[r2SCAN] Ge3La2Ni4Sb (P4mm): Fermi-level DOS projected onto Sb 5p orbitals (per eV per Sb atom) = 0.25
[r2SCAN+rVV10] Bi2ScSr (R-3m): Fermi-level DOS projected onto Sr 4d orbitals (per eV per Sr atom) = 0.33, Fermi-level DOS projected onto Sc 3d orbitals (per eV per Sc atom) = 0.27, Fermi-level DOS projected onto Bi 6s orbitals (per eV per Bi atom) = 0.008, Fermi-level DOS projected onto Bi 6p orbitals (per eV per Bi atom) = 0.73
[r2SCAN] C2Ge2Ti3V (P3m1): Fermi-level DOS projected onto Ti 3d orbitals (per eV per Ti atom) = 0.64, Fermi-level DOS projected onto V 3d orbitals (per eV per V atom) = 0.94, Fermi-level DOS projected onto Ge 4s orbitals (per eV per Ge atom) = 0.015, Fermi-level DOS projected onto Ge 4p orbitals (per eV per Ge atom) = 0.21, Fermi-level DOS projected onto C 2p orbitals (per eV per C atom) = 0.053
[r2SCAN] Na2S6TiV2 (C2/m): Fermi-level DOS projected onto Ti 3d orbitals (per eV per Ti atom) = 0.033, Fermi-level DOS projected onto V 3d orbitals (per eV per V atom) = 0.60, Fermi-level DOS projected onto S 3p orbitals (per eV per S atom) = 0.085
[r2SCAN] FeV11 (Immm): Fermi-level DOS projected onto V 3d orbitals (per eV per V atom) = 1.10, Fermi-level DOS projected onto Fe 3d orbitals (per eV per Fe atom) = 0.45
[r2SCAN] GaLaMgPt2 (I-4m2): Fermi-level DOS projected onto La 5d orbitals (per eV per La atom) = 0.76, Fermi-level DOS projected onto La 4f orbitals (per eV per La atom) = 0.11, Fermi-level DOS projected onto Pt 5d orbitals (per eV per Pt atom) = 0.22, Fermi-level DOS projected onto Ga 4s orbitals (per eV per Ga atom) = 0.095, Fermi-level DOS projected onto Ga 4p orbitals (per eV per Ga atom) = 0.60
[r2SCAN] Ga2PdPtSr (P4/nmm): Fermi-level DOS projected onto Sr 4d orbitals (per eV per Sr atom) = 0.49, Fermi-level DOS projected onto Pd 4d orbitals (per eV per Pd atom) = 0.24, Fermi-level DOS projected onto Pt 5d orbitals (per eV per Pt atom) = 0.49, Fermi-level DOS projected onto Ga 4s orbitals (per eV per Ga atom) = 0.070, Fermi-level DOS projected onto Ga 4p orbitals (per eV per Ga atom) = 0.57
[r2SCAN] Al9Pd2Sr (I4_1/amd): Fermi-level DOS projected onto Sr 4d orbitals (per eV per Sr atom) = 0.35, Fermi-level DOS projected onto Pd 4d orbitals (per eV per Pd atom) = 0.18, Fermi-level DOS projected onto Al 3p orbitals (per eV per Al atom) = 0.25